{"compound": "hexagonal La₂O₃(0001) hydroxylated to 10.0 OH groups/nm²", "system": "surface O atom (bonded to 2 La, and to Ti of the adsorbate; level with the adsorbate-free surface's top heavy atom; one of 2 alike) beside the adsorbed product of the step O-H* + O-Ti(NMe2)3* → (O)2Ti(NMe2)2* + HNMe2 (earlier: Ti(NMe2)4 binds at O-H and loses NMe2 as HNMe2), adsorption density 0.83 nm⁻²", "method": "PBEsol ΔSCF on r²SCAN+rVV10 geometries", "remark": "its lab check passed, but had no case like this; one of several forms of this termination; the surface is metastable, as it has a lower form; the product may have lower forms; a little less sure, as it converged slowly", "E_B(O 1s) (adsorbate-free surface E_vac = 0, calibrated to one experimental line) [eV]": 533.27}
{"compound": "hydroxylated (001) surface of anatase TiO₂ with 4.7 terminal OH groups per nm²", "system": "surface O atom (bonded to H and 2 Ti; 1.3 Å below the adsorbate-free surface's top heavy atom) beside intact adsorbed SiCl4, adsorption density 0.78 nm⁻²", "method": "r²SCAN ΔSCF on r²SCAN+rVV10 geometries", "remark": "its lab check passed, but had no case like this; the real surface's full reconstruction is left out", "E_B(O 1s) (adsorbate-free surface E_vac = 0, calibrated to one experimental line) [eV]": 537.00, "E_B(O 1s) − E_B(substrate O 1s) [eV]": 1.35, "initial-state part of BE(O 1s) − BE(substrate O 1s) [eV]": 0.31, "final-state relaxation term in BE(O 1s) − BE(substrate O 1s) [eV]": 1.04}
{"compound": "hydroxylated wz-ZnO(0001) (5.6 μ-OH nm⁻²)", "system": "surface O atom (bonded to H and Zn; accepting an H bond from O; 0.7 Å above the adsorbate-free surface's top heavy atom) beside reacted H2O2 (split into HO2 (on Zn) and H (on O)), adsorption density 0.92 nm⁻²", "method": "r²SCAN ΔSCF on r²SCAN+rVV10 geometries", "remark": "the slab has an unscreened polarization field; the slab's own field lowers the top's lines by roughly 0.2 eV against the substrate's; other products may be lower", "E_B(O 1s) (adsorbate-free surface E_vac = 0, calibrated to one experimental line) [eV]": 534.23, "E_B(O 1s) − E_B(substrate O 1s) [eV]": 0.96, "initial-state part of BE(O 1s) − BE(substrate O 1s) [eV]": -0.47}
{"compound": "amorphous SiO₂ surface with OH at an areal density of 4.1 nm⁻²", "system": "O atom (in C12H28HfO4; bonded to C and Hf, and to Si of the surface) of reacted Hf(OiPr)4 (split into C9H21HfO3 (on O) and C3H7O (on Si)), adsorption density 0.34 nm⁻²", "method": "PBEsol ΔSCF on r²SCAN+rVV10 geometries", "remark": "its lab check passed, but had no case like this; one small patch, and a learned potential made the glass; the surface is metastable, as it has a lower form; other products may be lower", "E_B(O 1s) (adsorbate-free surface E_vac = 0, calibrated to one experimental line) [eV]": 538.11, "E_B(O 1s) − E_B(substrate O 1s) [eV]": -0.06}
{"compound": "monoclinic HfO₂(-111) hydroxylated to 2.3 bridged and 2.3 terminal OH groups/nm²", "system": "surface O atom (bonded to H and Hf, and to Hf of the adsorbate; accepting an H bond from O; 0.1 Å above the adsorbate-free surface's top heavy atom) beside intact adsorbed Hf(OiPr)4, adsorption density 0.57 nm⁻²", "method": "PBEsol ΔSCF on r²SCAN+rVV10 geometries", "remark": "its lab check passed, but had no case like this", "E_B(O 1s) (adsorbate-free surface E_vac = 0, calibrated to one experimental line) [eV]": 536.75, "E_B(O 1s) − E_B(substrate O 1s) [eV]": 1.41}
{"compound": "hydroxylated α-Al₂O₃(0001) slab carrying 15.3 bridging OH groups per square nanometer of surface", "system": "O atom (in C4H10AlO4; bonded to 2 O) of the adsorbed product of the step O-AlMe(OiPr)* + O3 → O-AlMe(OCMe2-OOOH)* (earlier: AlMe2(OiPr) monomer binds at O-H and loses Me as CH4), adsorption density 0.73 nm⁻²", "method": "PBEsol ΔSCF on r²SCAN+rVV10 geometries", "remark": "its lab check passed, but had no case like this; the product may have lower forms; less sure, as electrons probably drifted into a level that the hole pulls down", "E_B(O 1s) (adsorbate-free surface E_vac = 0, calibrated to one experimental line) [eV]": 538.92, "E_B(O 1s) − E_B(substrate O 1s) [eV]": 4.58}
{"compound": "amorphous Ta2O5 with 4.7 OH per nm²", "system": "surface O atom (bonded to Ta, and to Ta of the adsorbate; 0.1 Å below the adsorbate-free surface's top heavy atom; one of 2 alike) beside the adsorbed product of the step O-H* + O-TaCl4* → (O)2TaCl3* + HCl (earlier: TaCl5 binds at O-H and loses Cl as HCl), coverage 0.79 per nm²", "method": "PBEsol ΔSCF on r²SCAN+rVV10 geometries", "remark": "its lab check passed, but had no case like this; one small patch, and a learned potential made the glass; the surface is metastable, as it has a lower form; the product may have lower forms", "E_B(O 1s) (adsorbate-free surface E_vac = 0, calibrated to one experimental line) [eV]": 534.74, "E_B(O 1s) − E_B(substrate O 1s) [eV]": -0.60}
{"compound": "clean (-111)-oriented monoclinic ZrO₂ surface", "system": "O atom (bonded to O and 2 Zr of the surface) of adsorbed atomic O, adsorption density 0.75 nm⁻²", "method": "HSE06 ΔSCF on r²SCAN+rVV10 geometries", "remark": "its lab check passed, but had no case like this; less sure, as electrons probably drifted into a level that the hole pulls down", "E_B(O 1s) (adsorbate-free surface E_vac = 0, calibrated to one experimental line) [eV]": 537.70, "E_B(O 1s) − E_B(substrate O 1s) [eV]": 2.52}
{"compound": "hydroxylated MgO(111), with 13.1 bridging OH per nm²", "system": "surface O atom (bonded to H and 3 Mg, and to Zr of the adsorbate; donating an H bond to Cl; 0.2 Å above the adsorbate-free surface's top heavy atom; one of 3 alike) beside intact adsorbed ZrCl4, coverage 1.09 per nm²", "method": "r²SCAN ΔSCF on r²SCAN+rVV10 geometries", "remark": "its lab check passed, but had no case like this", "E_B(O 1s) (adsorbate-free surface E_vac = 0, calibrated to one experimental line) [eV]": 534.33, "E_B(O 1s) − E_B(substrate O 1s) [eV]": 2.10, "initial-state part of BE(O 1s) − BE(substrate O 1s) [eV]": 1.86, "final-state relaxation term in BE(O 1s) − BE(substrate O 1s) [eV]": 0.24}
{"compound": "bare, unpassivated (111) Cu₂O", "system": "surface O atom (bonded to 3 Cu, and to Si of the adsorbate; 0.1 Å above the adsorbate-free surface's top heavy atom) beside reacted SiCl4 (split into Cl3Si (on Cu and O) and Cl (on Cu)), adsorption density 0.81 nm⁻²", "method": "r²SCAN ΔSCF on r²SCAN+rVV10 geometries", "remark": "its lab check passed, but had no case like this; another termination may be more stable; the surface is metastable, as it has a lower form; includes a rearrangement of the slab; other products may be lower", "E_B(O 1s) (adsorbate-free surface E_vac = 0, calibrated to one experimental line) [eV]": 537.32, "E_B(O 1s) − E_B(substrate O 1s) [eV]": 1.58, "initial-state part of BE(O 1s) − BE(substrate O 1s) [eV]": 0.73, "final-state relaxation term in BE(O 1s) − BE(substrate O 1s) [eV]": 0.85}
{"compound": "Mo(110)/a-Al₂O₃/Mo(110) MIM structure with 6.2 added oxygen atoms per nm²", "system": "O atom (bonded to 3 Al at 1.76 to 2.01 Å; 3.5 Å from the defect's centre; 3.5 Å into the amorphous Al2O3 from the electrode's outer plane) at La on Al's site (2.4 Å into the amorphous Al2O3 from the electrode's outer plane) in a stack", "method": "LAK ΔSCF on r²SCAN geometries", "remark": "atoms' shifts narrowly missed their lab check; one small model of the interface; the stack has a lower, rebuilt form; the oxide's binding energies are probably too high", "O 1s BE (vs. E_F, calibrated to one measured line) [eV]": 531.91}
{"compound": "pristine platinum (111) substrate", "system": "O atom (in CO; bonded to C) of the adsorbed product of the step W(CO)6 → W(CO)5* + CO*, adsorption density 0.94 nm⁻²", "method": "RPBE ΔSCF on r²SCAN+rVV10 geometries", "remark": "its lab check passed, but had no case like this; the program warned about the relaxation's electronic state; the product may have lower forms", "O 1s binding energy (referenced to the Fermi level, calibrated to one measured line) [eV]": 530.34}
{"compound": "bare (010) β-Ga₂O₃", "system": "surface O atom (bonded to 2 Ga, and to Hf of the adsorbate; 0.1 Å below the adsorbate-free surface's top heavy atom) beside the adsorbed product of the step Hf(NMe2)4 → Hf(NMe2)3* + NMe2*, adsorption density 0.73 nm⁻²", "method": "PBEsol ΔSCF on r²SCAN+rVV10 geometries", "remark": "its lab check passed, but had no case like this; the surface is metastable, as it has a lower form; the product may have lower forms", "E_B(O 1s) (adsorbate-free surface E_vac = 0, calibrated to one experimental line) [eV]": 536.88, "E_B(O 1s) − E_B(substrate O 1s) [eV]": 0.46}
{"compound": "bare (111) slab of bixbyite-phase In₂O₃", "system": "surface O atom (bonded to Mo of the adsorbate; 3.4 Å above the adsorbate-free surface's top heavy atom) beside reacted MoF6 (split into F5MoO (with O from the slab, on In) and F (on In)), adsorption density 0.56 nm⁻²", "method": "PBEsol ΔSCF on r²SCAN+rVV10 geometries", "remark": "its lab check passed, but had no case like this; other products may be lower; less sure, as electrons probably drifted into a level that the hole pulls down", "E_B(O 1s) (adsorbate-free surface E_vac = 0, calibrated to one experimental line) [eV]": 537.26, "E_B(O 1s) − E_B(substrate O 1s) [eV]": 2.15}
{"compound": "pristine nickel (111) substrate", "system": "O atom (in CO; bonded to C) of the adsorbed product of the step CoCp(CO)2 → Co(C5H5)(CO)* + CO*, adsorption density 1.20 nm⁻²", "method": "PBEsol ΔSCF on r²SCAN+rVV10 geometries", "remark": "its lab check passed, but had no case like this; the product may have lower forms", "O 1s binding energy (referenced to the Fermi level, calibrated to one measured line) [eV]": 530.87}
{"compound": "GaAs(110) fully covered with Ga-OH and As-H groups (one OH per top Ga, one H per top As)", "system": "surface O atom (bonded to H and Ga, and to In of the adsorbate; level with the adsorbate-free surface's top heavy atom) beside the adsorbed product of the step O-H* + InMe3 → O-InMe2* + CH4, adsorption density 0.74 nm⁻²", "method": "r²SCAN ΔSCF on r²SCAN+rVV10 geometries", "remark": "its lab check passed, but had no case like this; the surface is metastable, as it has a lower form; the product may have lower forms", "E_B(O 1s) (adsorbate-free surface E_vac = 0, calibrated to one experimental line) [eV]": 536.57}
{"compound": "pristine palladium (111) substrate", "system": "O atom (in C6H5CoO; bonded to C) of the adsorbed product of the step CoCp(CO)2 → Co(C5H5)(CO)* + CO*, adsorption density 0.95 nm⁻²", "method": "PBEsol ΔSCF on r²SCAN+rVV10 geometries", "remark": "its lab check passed, but had no case like this; may be in another magnetic state; the product may have lower forms", "O 1s binding energy (referenced to the Fermi level, calibrated to one measured line) [eV]": 531.18}
{"compound": "β-Si₃N₄(0001) (6.0 NH₂/nm², 6.0 NH/nm²)", "system": "O atom (bonded to C and Ti; accepting an H bond from N; one of 4 alike) of intact adsorbed Ti(OMe)4, adsorption density 0.67 nm⁻²", "method": "HSE06 ΔSCF on r²SCAN+rVV10 geometries", "remark": "its lab check passed, but had no case like this", "E_B(O 1s) (adsorbate-free surface E_vac = 0, calibrated to one experimental line) [eV]": 535.24}
{"compound": "pristine copper (100) substrate", "system": "O atom (bonded to 4 Cu of the surface) of reacted N2O (split into N2 (on Cu) and O (on Cu)), adsorption density 0.99 nm⁻²", "method": "r²SCAN ΔSCF on r²SCAN+rVV10 geometries", "remark": "other products may be lower", "O 1s binding energy (referenced to the Fermi level, calibrated to one measured line) [eV]": 529.26}
{"compound": "clean Ge(100)-p(2×2) surface with asymmetric dimers", "system": "O atom (bonded to C and Si; one of 3 alike) of intact adsorbed Si(OEt)4, adsorption density 0.78 nm⁻²", "method": "PBEsol ΔSCF on r²SCAN+rVV10 geometries", "remark": "its lab check passed, but had no case like this", "E_B(O 1s) (adsorbate-free surface E_vac = 0, calibrated to one experimental line) [eV]": 537.66}
{"compound": "Mo(110) with half a monolayer of O adsorbed at three-fold hollows in a (2×1) pattern", "system": "surface O atom (bonded to 3 Mo, and to W of the adsorbate; 0.2 Å above the adsorbate-free surface's top heavy atom) beside intact adsorbed WCl5, adsorption density 0.89 nm⁻²", "method": "PBEsol ΔSCF on r²SCAN+rVV10 geometries", "remark": "its lab check passed, but had no case like this; partly dissociated, with a bond stretched by over 18%; at best metastable, as a reacted form is lower", "O 1s binding energy (referenced to the Fermi level, calibrated to one measured line) [eV]": 531.35}